First-principles data

BiSb3PO4Cl in Cm / MACE-MPA-0 (machine-learned potential) (remark: doubtful: the cell and its end members may not have kept one structure) / energy relative to the composition-weighted average of Bi4PO4Cl and Sb4PO4Cl in their C2/m forms: -18.06 meV/atom